DFT results

| crystal | space group | functional | K<sub>0</sub> [GPa] |
|---|---|---|---|
| Hf<sub>3</sub>TaAl<sub>2</sub>C<sub>2</sub> | P3m1 | r²SCAN | 159 |
| Ti<sub>4</sub>O<sub>3</sub>N | Pm-3m | r²SCAN | 230 |
| RbBi2 | Fd-3m | r2SCAN+rVV10 | 34 |
| Zn<sub>5</sub>Te<sub>4</sub>S | I-4 | r²SCAN | 54 |